Q: What does r2SCAN-D4/SMD//B3LYP-D4 give for the oxidation of the Si-Si bond in the SiGe cluster model Si(OH)$_3$-Si(GeH$_3$)$_3$ by aqueous H$_2$O$_2$ (extra explicit H2O: 3, etchant: 1 mol/L, reaction type: multistep oxidation) (remark: this method missed its lab check)?
A: The Gibbs free energy barrier at 25 °C (largest rise from the reactants or any preceding minimum) is 54.1 kJ/mol and the log10 of the Eyring rate constant per bond (s⁻¹) at 25 °C and 1 M etchant is 3.3.

Task: estimate the ωB97M-V/SMD//B3LYP-D4 result for the aqueous cleavage of the Si-O bond of Si(OH)2-O in the ring Si(OH)2O(SiH2O)4 (a cluster model of SiO2) by HF2⁻ with NH4⁺ (3 further explicit waters, etchant at 1 mol/L, its parts already together, associative path) (remark: this method missed its lab check).
Answer: Gibbs free energy barrier at 25 °C (largest rise from the reactants or any preceding minimum) 39.9 kJ/mol and log10 of the Eyring rate constant per bond (s⁻¹) at 25 °C and 1 M preassociated etchant 5.8

Task: estimate the PBE0-D3(BJ)/SMD//B3LYP-D4 result for hydrolysis of the Ge–O bond of Ge(OH)$_3$-OSiH$_3$ (a cluster model of SiGe oxide) in aqueous solution (+4 explicit H2O, pure H2O, associative) (remark: this method missed its lab check).
Answer: Gibbs free energy barrier at 25 °C (largest rise from the reactants or any preceding minimum) 49.0 kJ/mol and log10 of the pseudo-first-order Eyring rate constant per bond in s⁻¹ at 25 °C in pure water 4.2

Q: What does r2SCAN-D4/SMD//B3LYP-D4 give for Si–O bond cleavage in Si(OSiH$_3$)$_3$-OSiH$_3$ (a cluster model of SiO$_2$) by H$_3$PO$_4$ together with H$_3$O⁺ in aqueous solution (associative alternative to the most favorable pathway found, 1 M etchant as a preformed complex, 3 added explicit waters) (remark: this method missed its lab check)?
A: The Gibbs free energy barrier at 25 °C (largest rise from the reactants or any preceding minimum) is 87.8 kJ/mol.

Q: What does r2SCAN-D4/SMD//B3LYP-D4 give for the aqueous cleavage of the Si-O bond of Si(OH)-O at a corner of the cage Si4O6, whose other corners bear H (a cluster model of SiO2) by water (helped by H3PO4) (3 added explicit waters, c(etchant) = 1 mol/L, along the associative path) (remark: this method missed its lab check)?
A: The Gibbs free energy barrier at 25 °C (largest rise from the reactants or any preceding minimum) is 53.0 kJ/mol and the log10 of the Eyring rate constant per bond (s⁻¹) at 25 °C and 1 M etchant is 3.5.

Task: estimate the ωB97M-V/C-PCM//B3LYP-D4 result for the aqueous oxidation of the Si(OH)F-Si back bond at an edge site of an H-capped Si10 cluster modelling silicon (100), by H$_2$O$_2$ with F⁻ (3 additional explicit water molecules, 1 M preassociated etchant, stepwise oxidation) (remark: this method missed its lab check).
Answer: Gibbs free energy barrier at 25 °C (largest rise from the reactants or any preceding minimum) 33.8 kJ/mol and log10 of the Eyring rate constant per bond (s⁻¹) at 25 °C and 1 M preassociated etchant 6.9

Task: estimate the PBE0-D3(BJ)/SMD//B3LYP-D4 result for HF$_2$⁻ attack on a Zr(OH)$_3$-OZr(OH)$_3$ cluster representing ZrO$_2$ with Zr–O bond rupture in aqueous medium (pathway with the entering group first bound to the metal, at 1 M etchant with 6 more explicit waters) (remark: this method missed its lab check; the metal has fewer neighbors than in many solids, so may react far more easily than its film; the metal may hold too few waters; ωB97M-V's barriers on metals are below measured ones; forms with a further bridge, which can be much lower, were left out).
Answer: Gibbs free energy barrier at 25 °C (largest rise from the reactants or any preceding minimum) 56.3 kJ/mol and log10 of the Eyring rate constant per bond (s⁻¹) at 25 °C and 1 M etchant 2.9

Task: estimate the r2SCAN-D4/SMD//B3LYP-D4 result for the oxidation of the Al–Sb bond in the AlSb cluster model AlCl2(H2O)-SbH2 by Br2 in aqueous solution (one-step oxidation pathway at c_etchant = 1 M, model with 3 additional explicit H₂O) (remark: this method missed its lab check; rough, as its top isn't a saddle; the metal has fewer neighbors than in many solids, so may react far more easily than its film; the metal may hold too few waters; ωB97M-V's barriers on metals are below measured ones).
Answer: Gibbs free energy barrier at 25 °C (largest rise from the reactants or any preceding minimum) 22.5 kJ/mol and log10 of the Eyring rate constant per bond (s⁻¹) at 25 °C and 1 M etchant 8.8